Q: What does HSE give for a Si dangling bond (backed by two Si and one Ge, a model of the Pb1 centre) near the interface of SiO2 on fully strained Si0.75Ge0.25(001) (a∥ = a_Si) (1.0 Å into the Si0.75Ge0.25 from interface 1, total charge 0, reaction: Si-H + HF → Si-F + H2) (remark: one path at one site in one model; the products have a lower arrangement; not checked against measurements)?
A: The energy of the final configuration relative to an isolated uncharged passivated centre and one HF molecule in vacuum is 0.19 eV.

Q: What does r²SCAN give for a Si dangling bond (backed by two N and one O) near the interface of Si2N2O on Si(001) (3.5 Å into the amorphous Si2N2O from interface 1, total charge 0, reaction: Si-H + HF → Si-F + H2) (remark: one path at one site in one model; the products have a lower arrangement; not checked against measurements)?
A: The energy of the final configuration relative to an isolated uncharged passivated centre and one HF molecule in vacuum is -0.53 eV.

Task: estimate the HISS result for an unsaturated Si bond (backing atoms Ge, Ge, O) in the vicinity of the boundary between HfO2/SiO2 and Si0.75Ge0.25(001) constrained to the Si in-plane lattice parameter (0.4 Å into the Si0.75Ge0.25 from interface 4, the lower (001) face of Si0.75Ge0.25 against SiO2, total charge 0, reaction: Si-H + HF → Si-F + H2) (remark: one path at one site in one model; an end point may not be fully relaxed; the products have a lower arrangement; not checked against measurements).
Answer: energy of the final configuration relative to an isolated uncharged passivated centre and one HF molecule in vacuum -1.38 eV

Task: estimate the HISS result for a near-interface Ga dangling bond backed by three N, Al2O3 on Al0.25Ga0.75N(0001) (0.9 Å into the Al0.25Ga0.75N from interface 1, the Ga face, (0001), of Al0.25Ga0.75N against Al2O3, total charge 0, reaction: Ga-H + HF → Ga-F + H2) (remark: one path at one site in one model; an end point may not be fully relaxed; the products have a lower arrangement; not checked against measurements).
Answer: energy of the final configuration relative to an isolated uncharged passivated centre and one HF molecule in vacuum 0.02 eV